Calculated properties

rev-vdW-DF2 run on cyclo[CH(SiCl2)CHCHCHCH] adsorbate on PtSi(011) with Si termination (axes b < a < c) finished: minimum bond length from adsorbed-species silicon to surface platinum = 2.39 Å, minimum bond length from adsorbed-species carbon to surface silicon = 1.97 Å, length of the Cl–Si bond in the adsorbed state = 2.09 Å, length of the Si–C bond in the adsorbed state = 1.87 Å, d_max(C-C) within the adsorbate = 1.56 Å
r2SCAN run on Pca2_1 HfO2:(Al,Ge) with 12.5% Al and 6.25% Ge on the cation sublattice and 3.12% charge-compensating V_O on the O sublattice, unstressed, one Hf26Al4Ge2O62 special quasi-random structure, single-domain, long axis labelled 1, positive 3 along the polarization relative to the fluorite parent phase (remark: not checked against measurements; the polar phase is strongly distorted) finished: elastic modulus C44 = 67 GPa, elastic modulus C55 = 40 GPa, elastic modulus C66 = 73 GPa
RPBE//rev-vdW-DF2 run on the reaction SiFCH3* → CH3* + SiF* on Ru/Si-terminated CsCl-type RuSi(110) (remark: not checked against measurements) finished: reaction energy E_rxn, non-interacting separate adsorbates = 0.88 eV
r2SCAN ΔSCF on r2SCAN+rVV10 geometries run on α-cristobalite SiO2 (101) with silanol number α_OH = 4.9 nm⁻² (single silanols), O atom (in C13H17HfO4; bonded to C and Hf; accepting an H bond from O) of the adsorbed product of the step O-Hf(MeCp)2(OMe)* + O3 → O-Hf(MeCp)(OMe)(MeCpO3)* (earlier: Hf(MeCp)2Me(OMe) binds at O-H and loses Me as CH4), adsorbed at a surface density of 0.61 × 10¹⁴ per cm² (remark: its lab check passed, but had no case like this; the product may have lower forms) finished: O 1s XPS binding energy referred to the vacuum level of the surface before adsorption and calibrated to a single measured peak = 537.46 eV, E_B(O 1s) − E_B(substrate O 1s) = -0.51 eV, initial-state part of BE(O 1s) − BE(substrate O 1s) = 0.16 eV, O 1s final-state shift vs. the substrate line = -0.67 eV
HSE06 run on Ti substituting for Hf in a stack of monoclinic HfO2(010) sandwiched between Mo(110) electrodes with 5.6 extra O atoms/nm², N = 9.4×10¹³ cm⁻², m-HfO2 site coordinated to 7 O, 3.2 Å from the electrode's outermost plane at interface 1 (remark: one site in one model; only its sign was checked against measurements) finished: shift in electron barrier height (positive if the EWF increases) = 0.04 eV
rev-vdW-DF2 run on the reaction CCCH2CH(O)O* + O* → CCCHCH(O)O* + OH* on W(110) finished: transition-state C–H bond length for the bond being broken = 1.48 Å, H–O distance in the transition state, forming bond = 1.21 Å, imaginary frequency of the transition state (magnitude, rigid slab) = 1306 cm^-1, net Bader charge of the adsorbate at the transition state = -3.49 e, ZPE correction to the forward barrier = -0.17 eV
HSE06 run on GaInO4Zn (P2/m, #10), complex of an aluminum-on-gallium substitution and the oxygen self-interstitial, Ga and Zn ordered in rows, charge +1, spin 1/2, about Cs symmetry, nucleus: Al with 5 O at 1.81 to 1.95 Å, part of the defect, 1.95 Å from the atom with the most spin finished: ²⁷Al nuclear quadrupole coupling constant (NQCC) = 1.81 MHz, asymmetry parameter η = 0.18, Voronoi atomic spin population ρ = -0.002 electrons, s-orbital spin population in the atom's PAW sphere = -0.001 electrons, integrated p spin density inside the atomic PAW sphere = -0.002 electrons
LDA run on wurtzite Ga0.75Sc0.25N with Al on 50% of the cation sites, stress-free, one quasi-random Al24Sc12Ga12N48 cell, lowest unconstrained path found for polarization reversal in 48 formula units (remark: not checked against measurements) finished: transition-state energy for polarization switching, relative to the initial polar state = 79.1 meV per formula unit
r2SCAN run on polar orthorhombic (Pca21) ZrO2 with Ba on 3.12% of the cation sites and compensating vacancies on 1.56% of the O sites, (001) film at 0% biaxial strain, one quasi-random Zr31BaO63 cell, uniform polarization reversal with the polar and spacer layers swapping roles (remark: not checked against measurements) finished: transition-state energy for polarization switching, relative to the initial polar state = 50.6 meV per formula unit, energy of the switched state relative to the initial state, with the dopant sites unchanged = 26.4 meV per formula unit, half the switched polarization along c = 46.5 μC/cm2
r2SCAN-D4//ωB97X-D3(BJ) run on gas-phase NH⁺ formation via e⁻ + HNCO → CO + NH⁺ + 2e⁻, parent molecule: isocyanic acid (remark: a ground state's spin is unsure) finished: thermodynamic threshold (T = 0 K) = 17.69 eV
harmonic transition-state theory on optB88-vdW//rev-vdW-DF2 run on the reaction cyclo[C(CH2)CHCHCHCH]* + O* → cyclo[C(CH2)CCHCHCH]* + OH* on Pt(111) (remark: the same calculation in rev-vdW-DF2 missed its lab check on barriers) finished: 200 °C forward rate constant per site at unit coverages, log10(k/s⁻¹) = -1.9, 300 °C forward rate constant per site at unit coverages, log10(k/s⁻¹) = 0.7, 400 °C forward rate constant per site at unit coverages, log10(k/s⁻¹) = 2.5, log10 of the reverse rate coefficient in s⁻¹ per surface site at 300 °C, for unit coverages of the reacting species = 8.5
HSE06 on r2SCAN geometries run on amorphous InGaZnO_x (In/Ga/Zn molar ratio 1/4/1), O atom (bonded to 1 In and 2 Ga; 2.61 Å from the defect) at an O vacancy (charge 0; the missing O was bonded to 1 In and 1 Ga; nearest metals Ga at 1.6 Å, In at 1.7 Å, Ga at 2.8 Å, Zn at 3.0 Å and Ga at 3.7 Å) (remark: such values missed their lab check; a learned potential made the glass) finished: nuclear quadrupole coupling constant C_Q of ¹⁷O = 6.18 MHz
transition-state theory on PBE0-D3(BJ) on r2SCAN+rVV10 geometries run on Si44N62H26 supercell representing amorphous SiN:H with 20 at% H, one Kr atom (remark: not checked against measurements; the glass is a bond-switching model; uncertain by an order of magnitude or more; a real film may be far more permeable) finished: common logarithm of the infinite-dilution permeability in mol m⁻¹ s⁻¹ Pa⁻¹ at T = 25 °C (median of 5 supercells) = -81.7, common logarithm of the infinite-dilution permeability in mol m⁻¹ s⁻¹ Pa⁻¹ at T = 200 °C (median of 5 supercells) = -56.9, common logarithm of the infinite-dilution permeability in mol m⁻¹ s⁻¹ Pa⁻¹ at T = 400 °C (median of 5 supercells) = -44.4
B3LYP-D4/C-PCM run on water-mediated Ge–F bond cleavage in aqueous [GeF4–F]⁻, +3 explicit H2O, pure H2O, associative (remark: this method missed its lab check) finished: Gibbs free energy at 25 °C of the upper point relative to the lower point (points taken from the ωB97M-V barrier) = 54.6 kJ/mol
r2SCAN run on wurtzite AlN with La on 25% of the cation sites, with the dopants filling whole columns along c, stress-free, Al36La12N48 cell finished: ε_⊥^S (static, E ⊥ c) = 13.69, static dielectric constant parallel to c at constant strain, ε_∥^S = 14.16
r2SCAN on r2SCAN+rVV10 geometries run on bare zinc-blende ZnS(110) finished: electronic relative permittivity at the centre of a thin slab, normal to its plane = 5.4